DFT results

According to PET-OMat-S (machine-learned potential), V_N⁰ (next to 1 Ga and 5 Sc) in Sc3GaN4 (space group Cmmm, #65) (32-atom cell, chemical potentials of the pure elements) has a formation enthalpy of 3.37 eV.
According to DFT (r2SCAN), the (110) surface of BaZrWN4 (space group P21/m) (8.0 Å film) (remark: doubtful: the cells may differ in a second way, such as a distortion that only some of them made, so their differences needn't come from the stated change) has an E_vac − E_CBM of 1.70 eV.